crystal, space group, system, theory, result
Ba2PbSnO6, P4/mmm, -, DFT-r2SCAN, mass density 7.710 g/cc; mean NN distance 2.255 Å; a-axis lattice constant 4.215 Å; unit-cell parameter c 8.445 Å; mean distance d_avg of the 6 nearest atoms from the Pb site 2.133 Å
tetragonal Al5Ga3N8, "P-4, no. 81", "biaxial ε_∥ = -3.6%, (100) plane", DFT-PBE, calculated lowest direct bandgap 3.157 eV